Calculated properties

Crystal, Space group, System, Functional, Result
Sn5PoTe4, I4/m, carriers: electrons, HSE06, "min[E_CB2(k) − E_CB1(k)] for k near the CBM (HSE06, up to 5 eV) 0.32 eV"
MnSiB, I4mm, -, HSE06, "min[E_CB2(k) − E_CB1(k)] for k near the CBM (HSE06, up to 5 eV) 1.08 eV"
AgZn2AlSe4, I-42m, -, HSE06, "min[E_CB2(k) − E_CB1(k)] for k near the CBM (HSE06, up to 5 eV) 1.29 eV"
ZnGaAsS, R3m, -, HSE06, "min[E_CB2(k) − E_CB1(k)] for k near the CBM (HSE06, up to 5 eV) 0.58 eV"
KYTe2, R-3m, -, HSE06, "min[E_CB2(k) − E_CB1(k)] for k near the CBM (HSE06, up to 5 eV) 1.88 eV"
ordered In0.5Ga0.5S, P63mc, -, HSE06, "min[E_CB2(k) − E_CB1(k)] for k near the CBM (HSE06, up to 5 eV) 0.51 eV; limited density-of-states mass m_d for electrons with the HSE06 hybrid functional 0.21 m_0"
half-Heusler ZrNiGe, F-43m, -, HSE06, "min[E_CB2(k) − E_CB1(k)] for k near the CBM (HSE06, up to 5 eV) 1.82 eV"
GaAlGeSiAs2, P3m1, -, HSE06, "min[E_CB2(k) − E_CB1(k)] for k near the CBM (HSE06, up to 5 eV) 0.40 eV; limited density-of-states mass m_d for electrons with the HSE06 hybrid functional 1.36 m_0"
BiScO3 (bismuth scandate), R-3, carriers: electrons, HSE06, "min[E_CB2(k) − E_CB1(k)] for k near the CBM (HSE06, up to 5 eV) 1.41 eV"
GaAlSi6As2, R3m, -, HSE06, "min[E_CB2(k) − E_CB1(k)] for k near the CBM (HSE06, up to 5 eV) 0.27 eV; limited density-of-states mass m_d for electrons with the HSE06 hybrid functional 1.74 m_0"
BaIn2P2, P63/mmc, carriers: electrons, HSE06, "min[E_CB2(k) − E_CB1(k)] for k near the CBM (HSE06, up to 5 eV) 0.01 eV"
In3AsSe3, Cm, -, HSE06, "min[E_CB2(k) − E_CB1(k)] for k near the CBM (HSE06, up to 5 eV) 1.03 eV; limited density-of-states mass m_d for electrons with the HSE06 hybrid functional 0.12 m_0"
ZnInON, Pca21, -, HSE06, "min[E_CB2(k) − E_CB1(k)] for k near the CBM (HSE06, up to 5 eV) 3.39 eV; limited density-of-states mass m_d for electrons with the HSE06 hybrid functional 0.15 m_0"
ZnSnO2, Cmc21, -, HSE06, "min[E_CB2(k) − E_CB1(k)] for k near the CBM (HSE06, up to 5 eV) 0.03 eV; limited density-of-states mass m_d for electrons with the HSE06 hybrid functional 0.82 m_0"
TiSnS3, Pnma, carriers: electrons, HSE06, "min[E_CB2(k) − E_CB1(k)] for k near the CBM (HSE06, up to 5 eV) 0.00 eV; limited density-of-states mass m_d for electrons with the HSE06 hybrid functional 1.85 m_0"
NaLi2In3Se3S3, P31m, -, HSE06, "min[E_CB2(k) − E_CB1(k)] for k near the CBM (HSE06, up to 5 eV) 0.50 eV; limited density-of-states mass m_d for electrons with the HSE06 hybrid functional 1.62 m_0"